First-principles data

rubidium tin fluoride Rb₂SnF₆ [P3̄], neutral point defect Va_F, supercell of 27 atoms
functional: DFT (PBE)
total spin moment per cell: 1 μ_B
largest local magnetic moment (spin contribution): 0.259 μ_B

hexagonal LiO [P63/mmc], neutral Li vacancy (site 2 of 2), 32-atom cell
functional: DFT-LDA
total spin moment per cell: 1 μ_B
largest local magnetic moment (spin contribution): 0.126 μ_B